Computed values

TaV4Mo5 (space group P4/mmm)
functional: r2SCAN
elastic modulus c11: 392 GPa
elastic modulus c12: 157 GPa
elastic modulus c13: 159 GPa
elastic modulus c33: 402 GPa
elastic modulus c44: 40.6 GPa
elastic modulus c66: 41.5 GPa

Y3Ba2Se6 (space group C2/m)
functional: r2SCAN+rVV10
elastic modulus c11: 87.5 GPa
elastic modulus c12: 25.5 GPa
elastic modulus c13: 33.3 GPa
elastic modulus c22: 88.1 GPa
elastic modulus c23: 33.5 GPa
elastic modulus c33: 84.4 GPa

Ru2Ca2Si2B (space group C2/m)
functional: r2SCAN
elastic modulus c46: -1.8 GPa

InBiTe3 (space group P2_1/m)
functional: r2SCAN+rVV10
remark: elastically unstable
elastic modulus c11: 38.8 GPa
elastic modulus c12: 7.6 GPa
elastic modulus c13: 4.9 GPa
elastic modulus c22: 44.6 GPa
elastic modulus c23: 10.2 GPa
elastic modulus c33: 34.7 GPa

Pt2NiFe (space group Pmmm)
functional: r2SCAN
elastic modulus c11: 382 GPa
elastic modulus c12: 193 GPa
elastic modulus c13: 114 GPa
elastic modulus c22: 292 GPa
elastic modulus c23: 176 GPa
elastic modulus c33: 380 GPa

GaZnZr4N2 (space group P-6m2)
functional: r2SCAN
elastic modulus c11: 270 GPa
elastic modulus c12: 78.2 GPa
elastic modulus c13: 97.4 GPa
elastic modulus c33: 229 GPa
elastic modulus c44: 97.0 GPa

UCa2Tl3Te6 (space group C2/m)
functional: r2SCAN+rVV10
elastic modulus c44: 25.0 GPa
elastic modulus c55: 25.6 GPa
elastic modulus c66: 17.6 GPa
elastic modulus c15: -10.0 GPa
elastic modulus c25: 10.5 GPa
elastic modulus c35: 0.6 GPa

In8Mg4Ba (space group I4/mmm)
functional: r2SCAN
elastic modulus c11: 65.1 GPa
elastic modulus c12: 33.0 GPa
elastic modulus c13: 29.3 GPa
elastic modulus c33: 57.9 GPa
elastic modulus c44: 16.2 GPa
elastic modulus c66: 16.7 GPa

WScB4 (space group Immm)
functional: r2SCAN
elastic modulus c44: 238 GPa
elastic modulus c55: 232 GPa
elastic modulus c66: 259 GPa

Ca2CuZn (space group Amm2)
functional: r2SCAN
elastic modulus c44: 21.0 GPa
elastic modulus c55: 18.9 GPa
elastic modulus c66: 19.2 GPa

Co5ZrP2 (space group Immm)
functional: r2SCAN
elastic modulus c11: 353 GPa
elastic modulus c12: 121 GPa
elastic modulus c13: 168 GPa
elastic modulus c22: 454 GPa
elastic modulus c23: 110 GPa
elastic modulus c33: 356 GPa

Fe2Zr2Hf3 (space group C2/m)
functional: r2SCAN
elastic modulus c44: 44.0 GPa
elastic modulus c55: 35.5 GPa
elastic modulus c66: 54.2 GPa
elastic modulus c15: -15.2 GPa
elastic modulus c25: 1.1 GPa
elastic modulus c35: 3.7 GPa

CrVO3 (space group R-3)
functional: r2SCAN+U
elastic modulus c11: 361 GPa
elastic modulus c12: 154 GPa
elastic modulus c13: 169 GPa
elastic modulus c33: 362 GPa
elastic modulus c44: 123 GPa
elastic modulus c14: -3.0 GPa

Zn5Rh4Mn (space group C2/m)
functional: r2SCAN
elastic modulus c11: 234 GPa
elastic modulus c12: 142 GPa
elastic modulus c13: 126 GPa
elastic modulus c22: 293 GPa
elastic modulus c23: 81.2 GPa
elastic modulus c33: 310 GPa

ZrAuB (space group Cmcm)
functional: r2SCAN
elastic modulus c11: 281 GPa
elastic modulus c12: 150 GPa
elastic modulus c13: 135 GPa
elastic modulus c22: 262 GPa
elastic modulus c23: 127 GPa
elastic modulus c33: 338 GPa

Sn2Zn2Mg2La (space group R-3m)
functional: r2SCAN
elastic modulus c11: 94.9 GPa
elastic modulus c12: 42.8 GPa
elastic modulus c13: 30.3 GPa
elastic modulus c33: 109 GPa
elastic modulus c44: 42.2 GPa
elastic modulus c14: 18.6 GPa